First-principles data

DFT-PBEsol gives AgCu8 (R-3) a heat of formation of 0.0 eV per atom.
mBEEF predicts that IrAgCu$_2$Ga$_4$ (P3m1) has a density of states N(E) averaged over approximately E$_F$ ± 0.2 eV of 0.220 states/eV per atom.
DFT-PBEsol predicts that Co2NiPd (P4/nmm) has a heat of formation of 0.1 eV per atom.
DFT-PBEsol gives LuNi$_2$ Laves phase (Fd-3m) (on the lattice of PuNi2) a density of states N(E) averaged over approximately E$_F$ ± 0.2 eV of 0.637 states/eV per atom, an arithmetic mean of the Voigt and Reuss shear moduli of 60.50 GPa, an E$_{Hill}$ of 158.8 GPa, a stiffness matrix element C11 of 200.9 GPa, a stiffness matrix element C12 of 111.0 GPa and a stiffness matrix element C44 of 73.82 GPa.